First-principles data

Ir2VZn (P4/mmm)
functional: DFT-LDA
DOS within ~0.2 eV of E_F: 0.744 states/eV per atom
Fermi velocity averaged over the Fermi surface: 5.057 10⁵ m/s

NiY2Zn (P2_1/m), ε_[001] = -0.8%, uniaxial
functional: DFT (PBEsol)
DOS within ~0.2 eV of E_F: 0.827 states/eV per atom
strain energy E_s: 0.145 meV/atom
uniaxial stress (tension positive): -0.233 GPa